Q: What does MACE-MPA-0 (machine-learned potential) give for Zr5NbAu2 (space group P-4m2)?
A: The volume is 20 A^3/atom.